Within PBE, rock salt calcium selenide is found to have a volume of 26.4 Å³ per atom.